RPBE gives Hf2ZrTiSi4 (Pm) (+1.6% biaxial strain in the (010) plane) a density of states within about 0.2 eV of the Fermi level of 0.287 states/eV per atom.
revPBE gives BaCuSnS4 (I4mm) a density of states within about 0.2 eV of the Fermi level of 0.771 states/eV per atom.
r2SCAN meta-GGA predicts that Ti4Ru2CN (P-3m1) has a density of states within about 0.2 eV of the Fermi level of 0.468 states/eV per atom.
LAK predicts that V2AlC MAX phase (P63/mmc) (+2.4% uniaxial strain along [11-20]) has a density of states within about 0.2 eV of the Fermi level of 0.538 states/eV per atom.
r2SCAN+SOC predicts that a free-standing 2D crystal of MoReS4 (molybdenum rhenium sulfide) has a density of states within about 0.2 eV of the Fermi level of 0.552 states/eV per atom.
DFT (PBEsol) gives V2RuCoSi2 (vanadium ruthenium cobalt silicide) (R-3m) a density of states within about 0.2 eV of the Fermi level of 0.971 states/eV per atom.
DFT (PBE) gives hcp Cd (P63/mmc) a density of states within about 0.2 eV of the Fermi level of 0.249 states/eV per atom, a Drude plasma energy (mean over directions) of 7.730 eV, a Drude plasma energy (in the basal plane) of 7.642 eV, a Drude plasma energy (along c) of 7.903 eV, a resistivity times mean free path, ρλ (mean over directions) of 12.33 10⁻¹⁶ Ω m² and a resistivity times mean free path, ρλ (in the basal plane) of 12.32 10⁻¹⁶ Ω m².
rev-vdW-DF2 gives Ge2Ga2Te5 (P-3m1) (+2% biaxial strain in the (0001) plane) (remark: doubtful) a density of states within about 0.2 eV of the Fermi level of 0.393 states/eV per atom and an energy relative to the unstrained cell of 4.649 meV/atom.
r2SCAN meta-GGA predicts that Pt2Pd2GeSi3 (Pm) (-2.4% biaxial strain in the (001) plane, other dimensions held) has a density of states within about 0.2 eV of the Fermi level of 0.250 states/eV per atom.
DFT-LDA predicts that L12 Ni3Fe (Pm-3m) has a density of states within about 0.2 eV of the Fermi level of 0.772 states/eV per atom, a spin polarisation near the Fermi level of -58.43 % and a largest spin moment on one atom of 2.718 μB. In the lab, Ni3Fe (Pm-3m) shows an ordered moment of 2.97 μB (Cu3Au type, for Fe, ordered, neutron diffraction).
DFT (PBE) gives MgGeSi2P4 (I-4) a density of states within about 0.2 eV of the Fermi level of 0.204 states/eV per atom.
r2SCAN+rVV10 gives VTaSe4 (vanadium tantalum selenide) (Cmmm) a density of states within about 0.2 eV of the Fermi level of 0.520 states/eV per atom, a spin polarisation near the Fermi level of 76.67 % and a largest spin moment on one atom of 1.944 μB.
RPBE predicts that β-W-type Nb3In has a density of states within about 0.2 eV of the Fermi level of 1.561 states/eV per atom.
r2SCAN meta-GGA predicts that RuNiCuAl3 intermetallic (Amm2) has a density of states within about 0.2 eV of the Fermi level of 0.391 states/eV per atom.
SCAN predicts that cubic LaNiO3 (at 2 GPa) has a density of states within about 0.2 eV of the Fermi level of 0.236 states/eV per atom.
WC gives CrVBi2 (P-3m1) (+1.6% biaxial strain in the (0001) plane) a density of states within about 0.2 eV of the Fermi level of 0.865 states/eV per atom, a spin polarisation near the Fermi level of 65.87 % and a largest spin moment on one atom of 3.455 μB.